{"formula": "Ca3NSb", "sg": "Pm-3m", "case": "+0.8% uniaxial strain along [001]", "xc": "DFT (LDA)", "remark": "doubtful: the gap is so narrow that the bands may be inverted", "electron effective mass [electron masses]": 0.11}
{"formula": "ZnSe", "case": "at a pressure of 2 GPa", "expt.": "ZnSe (F-43m): band gap 2.7 eV (p-type)", "xc": "GW (G0W0@PBE)", "calculated smallest direct gap [eV]": 2.531}
{"formula": "CuAu-ordered Ga₀.₅Al₀.₅N", "case": "biaxially strained by +1.6% in the (001) plane", "xc": "PET-OMat-S (machine-learned potential)", "energy relative to the unstrained cell [meV/atom]": 4.770, "mean in-plane stress, positive in tension [GPa]": 4.201}
{"formula": "AlBNP", "sg": "P3m1", "xc": "rSCAN", "hole mass (harmonic mean over directions) [m_e]": 0.374}